Computed values

## hexagonal Ir2B3 in P6_3/mmc, #194
PET-OMat-S (machine-learned potential) results
V/N: 10.1 A^3/atom

## trigonal MgAgCl3 in P-31m, #162, biaxially strained by -1.2% in the (11-20) plane
PBEsol results
V/N: 22.2 A^3/atom

## tetragonal Ga4AsPSb2 in I-4, #82, uniaxial strain ε = +1.5% along [100]
LDA results
V/N: 24.2 A^3/atom

## cubic Mg2ScCu in F-43m, #216
rev-vdW-DF2 results
V/N: 18.9 A^3/atom